Simulation summary

Crystal  Space group  System  Method  Remark  Result
(100)-oriented monoclinic In3Ni7 surface  C2/m  13.0 Å film  r²SCAN  -  density of states within about 0.2 eV of the Fermi energy 1.038 states/eV per atom
(0001)-oriented hexagonal Au2Sb surface  P6_3/mmc  17.1 Å film  rVV10  -  density of states within about 0.2 eV of the Fermi energy 0.480 states/eV per atom
Zr3B4  Immm  (100) surface, 8.0 Å film  r²SCAN  -  density of states within about 0.2 eV of the Fermi energy 0.444 states/eV per atom
Pt5Ni4Cu  P4/mmm  (110) surface, 7.6 Å film  r²SCAN+rVV10  -  density of states within about 0.2 eV of the Fermi energy 0.841 states/eV per atom; spin polarisation near the Fermi level -48.23 %; highest spin moment of any atom 1.162 μB
CoNi4  I4/m  (110) surface, 7.8 Å film  TM  -  density of states within about 0.2 eV of the Fermi energy 1.245 states/eV per atom; spin polarisation near the Fermi level -71.90 %; highest spin moment of any atom 1.825 μB
Cu2Ti  -  (10-10) thin film, about 7 Å thick  LDA  -  density of states within about 0.2 eV of the Fermi energy 1.039 states/eV per atom
trigonal NiPt2Co3Si3  P3m1  -  GGA-PBEsol  -  density of states within about 0.2 eV of the Fermi energy 0.635 states/eV per atom; G_H 75.48 GPa; Hill Young's modulus E_H 202.5 GPa; C11 308.4 GPa; C12 156.3 GPa; C13 173.9 GPa
(100)-oriented orthorhombic SnCu2Sc2 surface  Cmmm  8.3 Å film  r²SCAN  doubtful  density of states within about 0.2 eV of the Fermi energy 0.889 states/eV per atom
IrRh2Pt  R-3m  -  LDA  -  density of states within about 0.2 eV of the Fermi energy 1.314 states/eV per atom; mean carrier speed at the Fermi energy 4.553 10⁵ m/s
CaPdCd  Pnma  (010) surface, 8.6 Å film  HSE06  doubtful  density of states within about 0.2 eV of the Fermi energy 0.409 states/eV per atom
(100)-oriented orthorhombic Ru2MoNb3 surface  Cmmm  8.9 Å film  r²SCAN  -  density of states within about 0.2 eV of the Fermi energy 0.816 states/eV per atom
(100)-oriented orthorhombic AuPd surface  Pmma  11.7 Å film  r²SCAN+SOC  -  density of states within about 0.2 eV of the Fermi energy 0.754 states/eV per atom
SrCaGa2  Amm2  (010) surface, 6.2 Å film  r²SCAN  -  density of states within about 0.2 eV of the Fermi energy 0.406 states/eV per atom
(0001)-oriented hexagonal Fe3Mn surface  P6_3/mmc  9.7 Å film  r²SCAN  doubtful  density of states within about 0.2 eV of the Fermi energy 0.578 states/eV per atom; spin polarisation near the Fermi level -59.28 %
Fe2Co2PtNi  P-3m1  (10-10) surface, 3.5 Å film  WC  -  density of states within about 0.2 eV of the Fermi energy 0.857 states/eV per atom; spin polarisation near the Fermi level -54.53 %; highest spin moment of any atom 2.890 μB
(100)-oriented tetragonal CoUP2 surface  P4/nmm  7.3 Å film  GGA-PBEsol  -  density of states within about 0.2 eV of the Fermi energy 1.683 states/eV per atom; spin polarisation near the Fermi level 52.12 %; highest spin moment of any atom 1.270 μB
(101)-oriented tetragonal Mo5W2 surface  I4/mmm  9.3 Å film  rVV10  doubtful  density of states within about 0.2 eV of the Fermi energy 0.828 states/eV per atom
Ga3ZnCa  -  (100) thin film, about 8 Å thick, with Sr for the outermost Ca  r²SCAN  doubtful  density of states within about 0.2 eV of the Fermi energy 0.428 states/eV per atom
NbWPd2Si2  P21/m  (010) surface, 7.4 Å film  vdW-DF-cx  -  density of states within about 0.2 eV of the Fermi energy 0.689 states/eV per atom
(010)-oriented orthorhombic Al3Cu2NiHf2Sc surface  Amm2  22.3 Å film  SOGGA  -  density of states within about 0.2 eV of the Fermi energy 0.705 states/eV per atom
LuHCl  R-3m  sheet, 3 layers  HSE06+D3(BJ)  -  density of states within about 0.2 eV of the Fermi energy 0.111 states/eV per atom
orthorhombic Au2Nb  Cmcm  -  r²SCAN+SOC  -  density of states within about 0.2 eV of the Fermi energy 0.495 states/eV per atom
BaScAs  P4/nmm  -  BEEF-vdW  -  density of states within about 0.2 eV of the Fermi energy 1.055 states/eV per atom
(10-10)-oriented rhombohedral Zn3AuMg4 surface  R-3m  4.0 Å film  HSE06  doubtful  density of states within about 0.2 eV of the Fermi energy 0.353 states/eV per atom
(110)-oriented tetragonal PtIrW2 surface  P4/mmm  9.6 Å film  GGA-PBEsol  doubtful  density of states within about 0.2 eV of the Fermi energy 0.842 states/eV per atom
(100)-oriented monoclinic In4PdSr surface  P2_1/m  4.4 Å film  HSE06  -  density of states within about 0.2 eV of the Fermi energy 0.490 states/eV per atom
(100)-oriented tetragonal NiLaGe surface  P4/nmm  6.3 Å film  GGA-PBEsol  -  density of states within about 0.2 eV of the Fermi energy 1.026 states/eV per atom
YbRu2Si2  I4/mmm  -  HSE06  -  density of states within about 0.2 eV of the Fermi energy 0.273 states/eV per atom
(101)-oriented tetragonal Cu2PdY3 surface  P4/mmm  9.8 Å film  SCAN+rVV10  -  density of states within about 0.2 eV of the Fermi energy 0.860 states/eV per atom
(110)-oriented Heusler GaPd2Sc surface  -  20.0 Å film  GGA-PBEsol  -  density of states within about 0.2 eV of the Fermi energy 0.530 states/eV per atom
(100)-oriented monoclinic Au4Pd2Ti surface  C2/m  9.0 Å film  HSE06  -  density of states within about 0.2 eV of the Fermi energy 0.372 states/eV per atom
tetragonal Os2NpSi2  I4/mmm  -  LDA  -  density of states within about 0.2 eV of the Fermi energy 2.294 states/eV per atom; spin polarisation near the Fermi level 74.40 %; highest spin moment of any atom 3.236 μB